Within a collision-limit estimate on ωB97M(2)//PBE0-D3(BJ), the gas-phase reaction Si(CH2Ph)(OMe)3 → Si(OMe)3 + CH2Ph (remark: not checked against measurements) is found to have a log₁₀ of the upper-bound high-pressure-limit rate coefficient in s⁻¹ at 200 °C of -19.9, a log₁₀ of the upper-bound high-pressure-limit rate coefficient in s⁻¹ at 300 °C of -12.9 and a log₁₀ of the upper-bound high-pressure-limit rate coefficient in s⁻¹ at 400 °C of -7.9.